DFT results

| Compound | Symmetry | Method | Remark | Orientationally averaged effective hole mass (harmonic average) [m_0] |
|---|---|---|---|---|
| monoclinic NaAuH2S2 | Pm, monoclinic | GGA-PBEsol | doubtful | 0.809 |